1. interstitial H in amorphous In-Ga-Zn oxide (In:Ga:Zn = 2:1:3): r²SCAN (remark: a learned potential made the glass; not checked against measurements; some of its traps are shallow in r2SCAN, and may ionise in a larger cell) standard deviation across sites of the energy of a hydroxyl next to two trapped electrons relative to the hydride in charge state -1 0.38 eV
2. interstitial H in amorphous Sn-Zn-O with an Sn/Zn atomic ratio of 2/1: HISS (remark: a learned potential made the glass; not checked against measurements; some of its traps are shallow in r2SCAN, and may ionise in a larger cell) standard deviation across sites of the energy of a hydroxyl next to two trapped electrons relative to the hydride in charge state -1 0.71 eV
3. interstitial H in amorphous In-Sn-Zn oxide (In:Sn:Zn = 1:1:1): HSE (remark: a learned potential made the glass; not checked against measurements; some of its traps are shallow in r2SCAN, and may ionise in a larger cell) standard deviation across sites of the energy of a hydroxyl next to two trapped electrons relative to the hydride in charge state -1 0.73 eV